* triclinic AgIn2O2(OH)4 [P-1, triclinic]: DFT-HSE06 calculated band gap 2.66 eV
* orthorhombic Be2BO2(BO3) [Ima2, orthorhombic]: DFT-HSE06 calculated band gap 7.19 eV